Calculated properties

a tunnelling model on HSE06 + spin-orbit coupling gives Ga for Ge in plane 5 (site 3, with 1 Ge and 3 Si as neighbours) at a contact of amorphous Ti0.50(Si,Ge)0.50 on Si0.5Ge0.5, sample 13 a log₁₀ of contact resistivity ρ$_c$ in Ω-cm² of -9.34. kinetic Monte Carlo on BEEF-vdW (VASP) gives the monolayer Rh/Pt(111) surface with oxygen adsorbed from 3 L of O$_2$ at 350 K an oxygen coverage of 0.45 ML. the mean of r2SCAN and BEEF-vdW gives chemisorbed O on 1 ML of Zn on Ru-covered Re(0001) strained by +3% an O chemisorption energy at 1/4 ML of -2.29 eV, a perpendicular stretch frequency ν$_⊥$ of O adatoms at 1/4 ML of 347 cm^-1 and a surface–subsurface layer swap energy with adsorbed O of 0.69 eV atom⁻¹. r2SCAN (our DFT code, unrelaxed, k points: 2) predicts that the B-for-Si substitution in layer 1 of a-Ti$_{0.50}$Si$_{0.50}$/Si interface sample 14 (site 3, NN: 4 Ti + 2 Si) has a ΔE$_{seg}$ (bulk reference) of -0.17 eV and a ΔΦ$_{Bn}$ of 0.05 eV. PET-MAD (a learned potential) gives a (10-15) grain boundary in Ru with C in hole 2 a GB segregation energy E$_{seg}$ per defect of -1.27 eV and a GB excess volume of 0.278 angstrom. HSE06 (CP2K, on relaxed structures, auxiliary basis: admm-tz2p, mesh basis: TZV2P) gives the Si⁰–Si²⁺–O migration pathway for boron at the interface of (001)-oriented silicon with SiO$_2$ (model B, entry 20: Si–Si = 2.36 Å, Si–O–Si = 142°) a defect formation energy E$_{form}$, taking the atom in crystalline silicon as the reference of 2.79 eV. LDA (CP2K, on a learned potential's structure, grid ry: 600, mesh ang: 28, transmission mesh ang: 130) predicts that a Σ5 twist (100) grain boundary in Cu with O for its tight atom has a specific grain boundary resistance of 0.484 fΩ m². the mean of r2SCAN and BEEF-vdW predicts that O on Nb/Rh/Nb(110) (ε = -2%) has an O chemisorption energy at 1/4 ML of -5.04 eV, an incremental adsorption energy of O from 1/4 to 1/2 ML coverage of -4.64 eV, a differential adsorption energy of oxygen on going from 1/2 to 1 monolayer of -3.96 eV, a change in work function at a coverage of 1/4 monolayer of -0.20 eV, a perpendicular stretch frequency ν$_⊥$ of O adatoms at 1/4 ML of 481 cm^-1 and a surface–subsurface layer swap energy with adsorbed O of 1.1 eV atom⁻¹. DFT (r2SCAN) predicts that a Ru (11$\bar{2}$3) grain boundary with P at interstitial site 2 and substitutional S at the tight site has a GB excess volume of 0.999 angstrom and a specific grain boundary resistance of 0.901 fΩ m². r2SCAN (CP2K, relaxed, arrangements: 3) predicts that Se hopping along Si⁴⁺-O-Al(for Si⁴⁺) in amorphous SiO2, model A (across 1: Si-O-Si 119°) at -2.1% strain with charge -1 has a reaction energy of the hop of -0.410 eV. DFT (r2SCAN) predicts that a Σ3(111) grain boundary in Mo with its roomy atom taken out has a GB segregation energy E$_{seg}$ per defect of -3.01 eV and a GB excess volume of 0.274 angstrom. MP2 (Psi4, basis: jun-cc-pV(Q+d)Z) gives the COF$_2$-loss channel of F(H$_3$SiO)$_2$Si–OCF$_3$ a ΔE$_r$ of -0.180 eV. HSE06 (CP2K, on relaxed structures) gives S hopping along Si²⁺-O-Si³⁺ at a Si(110)/SiO2 interface, model C (across 28: Si-O-Si 144°) a defect formation energy E$_{form}$, taking the atom in crystalline silicon as the reference of 0.26 eV. r2SCAN (our DFT code, on VASP's structure) predicts that the Ga-doped a-Ti$_{0.50}$Si$_{0.50}$/Si contact (sample 6, dopant on Si site 1 in the film, coordination 2 Ti + 4 Si) has a ΔE$_{seg}$ (bulk reference) of -0.87 eV and a ΔΦ$_{Bn}$ of 0.071 eV. r2SCAN (VASP, on a learned potential's structure, cutoff ev: 450, mesh ang: 45) predicts that the Cu Σ17(530) grain boundary has a grain boundary energy per unit area of 0.94 J m⁻². HSE06 (VASP, unrelaxed) predicts that the Si$_{0.5}$Ge$_{0.5}$/amorphous Ti$_{0.50}$(Si,Ge)0.50 interface (sample 15) with P in place of Si at site 1 of layer 1 (neighboring atoms: 3 Ge and 1 Si) has a ΔE$_{seg}$ (bulk reference) of -0.75 eV and a ΔΦ$_{Bn}$ of -0.660 eV.